NpAuKSe3 (Cmcm) was studied in r2SCAN+rVV10, where its electron effective mass me* along the a direction equals 2.4 m_e, its electron effective mass along c equals 5.2 m_e and its electron m* (∥ b) equals 29 m_e. Sc2Cu2Ra4O9 (Fmmm) was studied in r2SCAN+U, where its average Bader charge of Ra equals 1.57 e, its average Bader charge of Cu equals 0.87 e, its average Bader charge of Sc equals 2.07 e and its average Bader charge of O equals -1.35 e. Within r2SCAN, Pd7AuTe2 (I4/mmm) is found to have an intensity reflection coefficient at 450 nm of 55 %, an intensity reflection coefficient at 550 nm of 61 %, an intensity reflection coefficient at 633 nm of 59 % and an intensity reflection coefficient at 650 nm of 59 %. Within r2SCAN, ScIr2Ga7 (I4/mmm) is found to have a 4p-projected electron count per Ga site in the occupied bands of 2.0 and a gallium 4p band centre (filled states only, Fermi level at zero) of -3.86 eV.